Computed values

formula & space group & system & theory & remark & result \\
\hline
MgO & Fm-3m & Er on Mg's site, charge +1, no free-carrier scattering & r²SCAN + T-matrix and Boltzmann transport & this method missed its lab check on dopants that give free carriers; the defect's scattering is probably a little low & defect density threshold for 10% suppression of κ$_{ph}$ at T = 300 K 1.8e+19 per cm³; defect density threshold for 50% suppression of κ$_{ph}$ at T = 300 K 2.7e+20 per cm³ \\
reaction Ir(cod)* → Ir(cyclo[CCH2CH2CHCHCH2CH2CH])* + H* on Ir(111) & - & cod: 1,5-cyclooctadiene & rev-vdW-DF2 & this method missed its lab check & activation barrier relative to the adsorbed reactant 0.68 eV \\